Relaxed structures from a DFT study of the Si vacancy at the C core of the 90° Shockley partial in SiC (F-43m)

They can include metastable forms and reference structures, such as a clean host or a free molecule. Learned potentials proposed many of the starting structures, and made any amorphous part.

The defect in the dipole's cell (C288Si287), relaxed in r2SCAN:
575
Lattice="15.0888 -15.1411 0.0158 16.9147 15.1411 -0.0209 0 0 12.3218" pbc="T T T"
C 15.708 -12.925 0.012
Si 17.457 -12.283 0.012
C 12.054 -10.413 0.013
Si 13.838 -9.777 0.011
C 8.443 -7.881 0.02
C 13.827 -7.881 0.007
Si 22.708 -4.773 0.011
Si 6.601 -4.694 0.013
C 22.767 -2.88 0.023
C 27.842 -2.912 0.001
C 6.524 -2.803 0.007
Si 2.873 -2.194 0.012
Si 14.037 -2.198 0
C 2.613 -0.307 0.034
C 14.292 -0.315 0.002
Si 0.808 0.323 0.006
Si 6.049 0.362 0.017
C 16.276 2.212 -0.003
C 27.265 2.158 0.014
Si 18.076 2.846 -0.004
Si 29.043 2.831 -0.001
Si 12.823 2.895 -0.002
C 18.152 4.736 0.001
C 23.547 4.685 0.034
C 12.868 4.761 0.002
Si 25.351 5.332 0.009
Si 14.629 5.377 0
Si 19.947 5.359 0.008
C 9.34 7.243 -0.011
C 14.636 7.255 0.002
C 19.965 7.257 0.004
Si 11.103 7.853 0.01
Si 16.4 7.889 -0.002
Si 21.755 7.89 0.009
C 11.079 9.718 0.033
C 16.362 9.776 -0.006
C 21.731 9.791 -0.002
Si 12.822 10.36 -0.004
Si 18.126 10.411 -0.007
C 18.029 12.3 -0.014
Si 10.913 0.498 0.137
Si 23.535 2.76 0.078
Si 24.53 -2.309 0.189
C 25.074 -0.491 0.657
Si 8.812 0.504 1.165
C 26.601 -0.492 1.338
C 9.411 -2.733 1.448
C 14.738 -10.405 1.55
C 20.031 -10.366 1.529
Si 16.507 -9.77 1.547
C 11.132 -7.885 1.549
C 16.494 -7.883 1.544
C 21.778 -7.88 1.533
Si 12.933 -7.253 1.548
Si 23.548 -7.29 1.542
Si 18.265 -7.248 1.541
C 12.971 -5.352 1.546
C 18.298 -5.366 1.54
C 23.546 -5.439 1.549
C 7.551 -5.296 1.549
Si 9.369 -4.661 1.509
Si 14.778 -4.729 1.543
Si 20.073 -4.75 1.54
C 20.155 -2.865 1.536
C 14.886 -2.837 1.544
Si 11.34 -2.153 1.525
Si 16.704 -2.203 1.534
C 22.169 -0.372 1.498
C 16.93 -0.316 1.527
Si 18.749 0.315 1.504
Si 30.17 0.312 1.517
C 3.259 2.23 1.534
C 13.647 2.216 1.538
C 18.955 2.203 1.532
C 8.447 2.318 1.464
Si 15.423 2.849 1.539
Si 20.788 2.814 1.542
Si 4.982 2.905 1.516
Si 10.199 2.945 1.522
C 15.495 4.736 1.54
C 20.843 4.716 1.548
C 26.243 4.668 1.545
C 10.219 4.794 1.533
Si 6.698 5.403 1.504
Si 11.989 5.379 1.539
Si 17.273 5.37 1.541
C 11.989 7.242 1.547
C 17.29 7.261 1.539
Si 13.747 7.874 1.541
Si 19.07 7.894 1.541
C 13.712 9.751 1.541
C 19.04 9.789 1.536
Si 15.461 10.396 1.533
Si 20.82 10.432 1.537
C 15.369 12.282 1.523
Si 17.107 12.932 1.524
C 16.884 14.823 1.522
C 13.05 -12.934 1.552
Si 14.813 -12.294 1.553
Si 11.132 -9.803 1.555
Si 7.545 -7.23 1.562
Si 25.296 -4.834 1.615
C 3.824 -2.812 1.556
Si 21.925 -2.264 1.55
Si 26.97 -2.332 1.557
Si 5.609 -2.143 1.569
C 5.335 -0.256 1.613
C 11.756 -0.301 1.588
Si 3.478 0.344 1.565
Si 13.499 0.326 1.557
Si 26.267 2.73 1.561
Si 22.652 5.332 1.573
C 22.667 7.255 1.553
C 25.268 -2.991 1.73
C 24.378 2.115 1.669
Si 23.915 0.243 1.893
C 9.09 -0.278 2.892
Si 8.602 -2.104 3.021
C 29.276 -0.336 3.019
Si 21.335 0.275 3.027
Si 27.4 0.263 2.98
Si 7.577 2.946 3.013
C 7.579 4.801 3.039
C 15.713 -12.926 3.092
Si 17.463 -12.285 3.093
C 12.05 -10.422 3.092
C 17.395 -10.401 3.087
Si 13.834 -9.782 3.089
Si 19.15 -9.76 3.079
C 8.443 -7.883 3.1
C 13.825 -7.887 3.086
C 19.134 -7.887 3.08
Si 15.61 -7.256 3.084
Si 20.898 -7.273 3.076
Si 10.238 -7.23 3.086
C 15.65 -5.366 3.082
C 20.907 -5.415 3.08
C 10.259 -5.302 3.072
Si 22.672 -4.843 3.083
Si 12.084 -4.704 3.086
Si 17.436 -4.734 3.08
Si 6.653 -4.636 3.095
C 22.675 -3.016 3.081
C 27.853 -2.906 3.103
C 12.168 -2.807 3.095
C 17.538 -2.846 3.077
C 6.646 -2.669 3.092
Si 2.866 -2.197 3.09
Si 14.029 -2.192 3.088
Si 19.326 -2.221 3.073
C 2.621 -0.306 3.089
C 14.295 -0.309 3.111
C 19.542 -0.332 3.058
Si 0.82 0.324 3.073
Si 10.863 0.344 3.089
Si 16.101 0.324 3.086
C 11.014 2.234 3.056
C 16.283 2.212 3.078
C 21.653 2.162 3.103
C 27.24 2.163 3.075
C 5.821 2.351 3.068
Si 18.083 2.844 3.075
Si 29.03 2.819 3.067
Si 12.789 2.85 3.072
C 12.847 4.729 3.076
C 18.157 4.738 3.079
C 23.544 4.685 3.136
Si 25.351 5.329 3.093
Si 9.342 5.398 3.068
Si 14.618 5.362 3.078
Si 19.954 5.363 3.086
C 14.629 7.243 3.079
C 9.339 7.252 3.075
C 19.975 7.268 3.082
Si 11.109 7.842 3.093
Si 16.395 7.883 3.078
Si 21.771 7.907 3.088
C 11.094 9.694 3.117
C 16.36 9.771 3.074
C 21.762 9.831 3.077
Si 12.829 10.355 3.089
Si 18.123 10.408 3.073
C 18.025 12.297 3.065
Si 14.466 12.916 3.058
Si 6.012 0.501 3.215
Si 23.528 2.762 3.198
Si 24.356 -2.347 3.265
C 23.836 -0.512 3.747
Si 8.104 0.508 4.249
C 22.298 -0.498 4.412
C 8.436 2.318 4.547
C 13.036 -12.939 4.628
Si 14.807 -12.3 4.631
C 14.734 -10.409 4.63
C 20.029 -10.364 4.629
Si 11.149 -9.782 4.633
Si 16.504 -9.774 4.627
C 11.141 -7.874 4.625
C 16.49 -7.887 4.625
C 21.779 -7.882 4.616
Si 18.261 -7.254 4.62
Si 23.548 -7.287 4.631
Si 7.544 -7.231 4.64
Si 12.937 -7.249 4.626
C 12.975 -5.353 4.622
C 18.29 -5.375 4.621
C 23.547 -5.431 4.635
C 7.55 -5.3 4.635
Si 20.064 -4.766 4.618
Si 9.366 -4.663 4.624
Si 14.78 -4.73 4.623
C 20.135 -2.891 4.615
C 3.806 -2.831 4.625
C 14.89 -2.841 4.623
C 9.404 -2.735 4.619
Si 21.903 -2.327 4.601
Si 26.959 -2.278 4.632
Si 11.297 -2.155 4.65
Si 16.702 -2.204 4.62
Si 5.574 -2.145 4.629
C 26.724 -0.385 4.564
C 16.938 -0.318 4.621
Si 3.416 0.335 4.648
Si 13.434 0.338 4.646
Si 18.739 0.318 4.604
Si 30.151 0.309 4.577
C 3.252 2.229 4.623
C 13.634 2.219 4.618
C 18.945 2.208 4.619
Si 15.42 2.847 4.616
Si 20.771 2.825 4.626
Si 26.336 2.803 4.648
Si 4.977 2.909 4.62
Si 10.193 2.897 4.595
C 15.491 4.735 4.619
C 20.837 4.724 4.631
C 26.278 4.709 4.628
C 10.215 4.762 4.603
Si 6.698 5.399 4.59
Si 11.985 5.359 4.618
Si 17.272 5.367 4.619
C 11.992 7.22 4.623
C 17.288 7.258 4.619
C 22.664 7.26 4.635
Si 13.749 7.862 4.621
Si 19.068 7.89 4.621
C 13.72 9.736 4.621
C 19.035 9.782 4.614
Si 15.463 10.395 4.613
Si 20.814 10.423 4.615
C 15.372 12.285 4.602
Si 17.111 12.932 4.603
C 16.887 14.825 4.588
Si 25.305 -4.835 4.671
C 25.28 -2.982 4.72
C 5.161 -0.283 4.682
C 11.574 -0.271 4.693
Si 22.646 5.342 4.656
C 24.554 2.138 4.756
Si 24.978 0.253 4.979
C 7.824 -0.285 5.96
Si 8.319 -2.138 6.093
C 19.633 -0.334 6.104
C 29.357 -0.342 6.132
Si 21.511 0.268 6.055
Si 27.561 0.254 6.096
C 21.685 2.163 6.143
C 5.872 2.255 6.144
Si 7.586 2.931 6.1
C 7.577 4.785 6.125
Si 9.343 5.378 6.142
C 9.341 7.23 6.149
C 18.029 12.3 6.148
Si 14.474 12.906 6.143
C 15.707 -12.926 6.173
Si 17.457 -12.285 6.173
C 12.053 -10.416 6.175
C 17.394 -10.397 6.168
Si 13.836 -9.779 6.172
Si 19.148 -9.743 6.161
C 8.443 -7.881 6.181
C 13.825 -7.883 6.168
C 19.139 -7.869 6.16
Si 15.611 -7.254 6.166
Si 20.908 -7.255 6.157
Si 10.242 -7.241 6.166
C 15.65 -5.363 6.165
C 20.932 -5.381 6.16
C 10.274 -5.328 6.152
Si 22.704 -4.789 6.173
Si 6.601 -4.694 6.174
Si 12.093 -4.716 6.162
Si 17.439 -4.732 6.162
C 22.751 -2.9 6.161
C 27.853 -2.924 6.16
C 6.524 -2.803 6.168
C 12.198 -2.825 6.161
C 17.545 -2.843 6.161
Si 2.873 -2.195 6.174
Si 14.037 -2.198 6.162
Si 19.345 -2.217 6.15
C 2.613 -0.308 6.195
C 14.292 -0.315 6.162
Si 0.808 0.322 6.168
Si 16.089 0.323 6.15
Si 6.048 0.36 6.178
C 16.275 2.212 6.157
C 27.264 2.151 6.177
C 11.07 2.342 6.151
Si 23.541 2.749 6.241
Si 18.075 2.846 6.155
Si 29.041 2.827 6.161
Si 12.823 2.894 6.158
C 18.151 4.736 6.161
C 23.548 4.679 6.198
C 12.867 4.759 6.162
Si 25.35 5.33 6.171
Si 14.628 5.376 6.161
Si 19.947 5.36 6.168
C 14.635 7.253 6.163
C 19.965 7.257 6.164
Si 11.111 7.823 6.163
Si 16.399 7.888 6.16
Si 21.755 7.89 6.171
C 11.097 9.673 6.175
C 16.362 9.775 6.156
C 21.73 9.791 6.159
Si 12.829 10.346 6.158
Si 18.126 10.41 6.155
Si 24.516 -2.338 6.311
Si 10.912 0.497 6.297
C 25.048 -0.527 6.809
Si 8.812 0.503 7.326
C 26.581 -0.51 7.494
C 9.411 -2.733 7.609
C 8.447 2.316 7.625
C 13.051 -12.935 7.712
Si 14.813 -12.295 7.714
C 14.739 -10.405 7.711
C 20.029 -10.368 7.69
Si 11.13 -9.805 7.716
Si 16.508 -9.769 7.708
C 11.131 -7.887 7.71
C 16.496 -7.882 7.705
C 21.774 -7.889 7.693
Si 12.932 -7.254 7.709
Si 23.543 -7.311 7.702
Si 7.545 -7.23 7.723
Si 18.267 -7.247 7.702
C 23.543 -5.47 7.703
C 12.97 -5.352 7.708
C 18.303 -5.365 7.701
C 7.55 -5.297 7.71
Si 9.369 -4.661 7.67
Si 14.778 -4.729 7.706
Si 20.081 -4.745 7.701
C 25.349 -3.143 7.683
C 20.169 -2.863 7.695
C 3.824 -2.812 7.718
C 14.885 -2.836 7.708
Si 26.967 -2.341 7.721
Si 11.34 -2.153 7.687
Si 16.704 -2.203 7.7
Si 21.96 -2.249 7.693
Si 5.609 -2.144 7.73
C 22.162 -0.37 7.66
C 11.756 -0.301 7.749
C 16.931 -0.316 7.685
Si 3.478 0.344 7.726
Si 13.499 0.327 7.718
Si 18.751 0.315 7.656
Si 30.169 0.311 7.678
C 3.259 2.229 7.695
C 13.646 2.217 7.7
C 18.955 2.203 7.689
Si 26.263 2.722 7.722
Si 15.423 2.85 7.7
Si 20.788 2.813 7.696
Si 4.981 2.903 7.677
Si 10.199 2.942 7.683
C 15.494 4.736 7.701
C 20.843 4.716 7.705
C 26.241 4.664 7.705
C 10.219 4.79 7.695
Si 22.652 5.33 7.733
Si 6.695 5.397 7.665
Si 11.989 5.373 7.702
Si 17.272 5.37 7.702
C 11.989 7.234 7.712
C 17.289 7.261 7.701
C 22.667 7.254 7.713
Si 13.746 7.87 7.705
Si 19.069 7.894 7.702
C 13.712 9.747 7.706
C 19.039 9.789 7.698
Si 15.46 10.395 7.697
Si 20.82 10.432 7.698
C 15.369 12.28 7.687
Si 17.107 12.931 7.687
C 16.883 14.822 7.683
Si 25.3 -4.919 7.761
C 5.335 -0.257 7.775
C 24.379 2.087 7.836
Si 23.903 0.188 8.082
C 9.091 -0.278 9.054
Si 27.389 0.264 9.131
C 17.397 -10.398 9.248
Si 13.835 -9.781 9.25
Si 19.153 -9.756 9.24
C 13.827 -7.886 9.248
C 19.14 -7.88 9.24
Si 15.613 -7.254 9.245
Si 20.907 -7.264 9.236
Si 10.237 -7.231 9.247
C 15.654 -5.364 9.244
C 20.928 -5.398 9.237
C 10.259 -5.303 9.233
Si 22.714 -4.821 9.233
Si 12.084 -4.704 9.248
Si 17.443 -4.731 9.241
C 22.678 -2.993 9.202
C 17.551 -2.844 9.24
Si 19.348 -2.22 9.234
Si 8.601 -2.105 9.182
C 2.621 -0.306 9.25
C 19.53 -0.33 9.215
C 29.27 -0.336 9.179
Si 0.821 0.324 9.234
Si 16.101 0.324 9.245
Si 21.304 0.284 9.174
C 11.014 2.234 9.219
C 16.283 2.212 9.238
C 27.242 2.163 9.232
C 5.821 2.351 9.229
Si 18.082 2.844 9.234
Si 29.032 2.82 9.226
Si 7.577 2.945 9.174
Si 12.789 2.851 9.235
C 12.846 4.731 9.242
C 18.157 4.737 9.239
C 7.579 4.799 9.2
Si 9.342 5.394 9.231
Si 14.617 5.362 9.241
Si 19.954 5.362 9.245
C 9.338 7.246 9.238
C 14.628 7.243 9.243
C 19.975 7.268 9.242
Si 16.394 7.883 9.241
Si 21.771 7.907 9.248
C 16.358 9.771 9.237
C 21.762 9.831 9.238
Si 18.122 10.408 9.235
C 18.024 12.297 9.227
Si 14.462 12.916 9.218
C 15.715 -12.924 9.252
Si 17.465 -12.284 9.254
C 12.051 -10.421 9.253
C 8.442 -7.884 9.26
Si 6.652 -4.636 9.256
C 27.846 -2.905 9.263
C 12.168 -2.806 9.256
C 6.646 -2.669 9.254
Si 2.865 -2.197 9.251
Si 14.028 -2.192 9.25
C 14.295 -0.309 9.271
Si 10.863 0.344 9.251
C 21.644 2.167 9.259
C 23.543 4.68 9.295
Si 25.35 5.327 9.252
Si 11.109 7.835 9.261
C 11.091 9.683 9.285
Si 12.821 10.355 9.251
Si 6.012 0.501 9.377
Si 23.525 2.753 9.352
C 23.679 -0.308 10.061
Si 8.105 0.509 10.411
C 22.263 -0.426 10.602
C 26.718 -0.371 10.719
Si 30.151 0.311 10.735
C 8.437 2.319 10.709
C 16.886 14.826 10.747
C 13.037 -12.937 10.788
Si 14.808 -12.298 10.791
C 14.736 -10.407 10.791
C 20.03 -10.361 10.79
Si 11.15 -9.781 10.793
Si 16.507 -9.771 10.788
C 11.142 -7.873 10.786
C 16.496 -7.883 10.786
C 21.781 -7.877 10.777
Si 23.549 -7.281 10.79
Si 7.544 -7.231 10.8
Si 12.938 -7.248 10.786
Si 18.268 -7.247 10.781
C 12.976 -5.352 10.782
C 18.306 -5.365 10.78
C 23.543 -5.424 10.794
C 7.55 -5.3 10.795
Si 25.285 -4.811 10.816
Si 9.366 -4.663 10.785
Si 14.782 -4.729 10.783
Si 20.086 -4.749 10.776
C 20.194 -2.873 10.769
C 3.806 -2.831 10.786
C 14.892 -2.841 10.783
C 9.404 -2.735 10.78
Si 22.003 -2.291 10.751
Si 26.942 -2.252 10.766
Si 11.297 -2.155 10.811
Si 16.707 -2.203 10.778
Si 5.574 -2.145 10.79
C 5.161 -0.282 10.844
C 16.935 -0.317 10.781
Si 3.417 0.336 10.809
Si 13.435 0.338 10.807
Si 18.732 0.319 10.766
C 3.253 2.231 10.784
C 13.635 2.219 10.78
C 18.943 2.208 10.78
Si 15.421 2.846 10.777
Si 20.767 2.827 10.786
Si 26.34 2.805 10.803
Si 4.978 2.911 10.78
Si 10.193 2.899 10.757
C 15.492 4.734 10.78
C 20.836 4.725 10.791
C 26.278 4.711 10.788
C 10.215 4.764 10.767
Si 22.645 5.342 10.814
Si 6.699 5.402 10.751
Si 11.984 5.365 10.784
Si 17.273 5.367 10.78
C 11.989 7.229 10.796
C 17.288 7.257 10.78
C 22.664 7.261 10.794
Si 13.747 7.866 10.784
Si 19.068 7.889 10.782
C 13.714 9.741 10.783
C 19.036 9.782 10.775
Si 15.459 10.397 10.775
Si 20.814 10.423 10.776
C 15.368 12.287 10.762
Si 17.108 12.933 10.764
C 11.575 -0.271 10.854
C 24.554 2.144 10.914
C 25.329 -2.995 11.013
Si 25 0.247 11.194
C 7.824 -0.285 12.121
Si 21.47 0.278 12.241
C 17.396 -10.395 12.329
Si 19.15 -9.74 12.322
C 19.142 -7.865 12.322
Si 15.613 -7.252 12.326
Si 10.242 -7.24 12.327
Si 20.911 -7.249 12.318
C 15.653 -5.361 12.324
C 20.937 -5.373 12.323
C 10.274 -5.328 12.312
Si 12.094 -4.715 12.322
Si 17.444 -4.73 12.319
C 12.198 -2.824 12.321
C 17.555 -2.841 12.314
Si 19.359 -2.216 12.304
Si 8.32 -2.138 12.254
C 19.618 -0.33 12.273
C 29.36 -0.338 12.29
Si 16.089 0.323 12.313
Si 27.569 0.263 12.255
C 21.678 2.169 12.309
C 5.873 2.257 12.305
C 11.07 2.344 12.312
Si 7.587 2.934 12.261
C 7.579 4.79 12.286
Si 9.344 5.387 12.304
Si 14.468 12.909 12.302
